Compound  Space group  Case  Functional  Result
InZnAgTe3  I-42d, tetragonal  temperature: 300  Boltzmann equation in r2SCAN  BTE-calculated mean phonon thermal conductivity κ_ph at room temperature using the r²SCAN functional 2.33 W/(m K); κ_lat along the lowest-conductivity axis (T = 300 K, r²SCAN) 2.01 W/(m K); lattice thermal conductivity anisotropy κ_max/κ_min at room temperature (r2SCAN) 1.24; average frequency-normalised phonon broadening at room temperature at the r2SCAN level 2.6 %; coherence fraction κ_C/(κ_P + κ_C) at room temperature from r2SCAN BTE calculations 6.97 %
Sc3SbS2  C2/c  -  r2SCAN  K_0 87 GPa